DFT results

We ran rev-vdW-DF2 on Ru(cyclo[CH2CHCHCHCHCH]) adsorbed on Ru/Si-terminated CsCl-type RuSi(110) and found that its nearest-neighbour Ru_ads–Si_surf distance is 2.31 Å, its shortest Ru_ads–Ru_surf distance is 2.76 Å, its longest Ru–C bond in the adsorbed species is 2.22 Å and its maximum C-C bond length within the adsorbate is 1.51 Å.